When Li2CdMnF7 [Imma] is calculated with r2SCAN, the largest spin moment on one atom is 3.740 μB.